Calculated properties

Hg1 Nb1 (#51) / SevenNet-l3i5 (machine-learned potential) (remark: doubtful: it relaxed to a cell whose proportions differ from the given one's by over 8%) / minimum optical phonon frequency ω_min at the Γ point (imaginary modes negative) -38.74 cm^-1
Br1 Hg1 (#139), in the unit cell of HgI / HSE06 hybrid DFT / theoretical minimum direct energy gap 3.506 eV
tetragonal HfO2 / DFT-LDA / theoretical electronic band gap 4.53 eV; vs measured: HfO2 (phase not stated): band gap = 5.8 eV
Cl2 N2 Ni1 Zn1 (#38) / rev-vdW-DF2 / a-axis lattice constant 3.415 Å / b-axis lattice constant 3.294 Å / lattice parameter c 16.20 Å / mass per unit volume 4.062 g/cm^3 / mean distance to the closest neighbouring atom 1.994 Å / min. Cl–1NN distance 1.982 Å